At the r2SCAN meta-GGA level, the (101) Ti2CrRh surface in P4/mmm, #123 shows a work function Φ of 3.80 eV.